Calculated properties

At the learned potential, on a structure that it relaxed and DFT didn't level, the (11-20) face of Fe₄CoAl₂ intermetallic (R-3m) (slab: large) shows a ML-potential ΔE_ads(COOH) on the ML-relaxed, not DFT-relaxed, structure of -1.19 eV, a ML-potential ΔE_ads(HCOO) on the ML-relaxed, not DFT-relaxed, structure of -1.67 eV and a ΔE_ads(COOH) − ΔE_ads(HCOO) predicted by a machine-learning force field (MLFF) on a structure relaxed by the MLFF rather than DFT of 0.478 eV.